Computed values

- Co_Al at the Σ7 (321)[-111] STGB in CsCl-type NiAl, 1.09 solute atoms per nm²: LDA magnetic moment of the Co solute 1.06 μB